DFT results

cubic GdO2 (Fm-3m, No. 225), P = 4 GPa | HSEsol | calculated E_gap: 0.00 eV
σ-Ta2Al (P42/mnm), +1% uniaxial strain along [110] | r2SCAN meta-GGA | calculated E_gap: 0.00 eV; vs measured: unstrained Ta2Al (P42/mnm): band gap = 0 eV (metallic, no gap)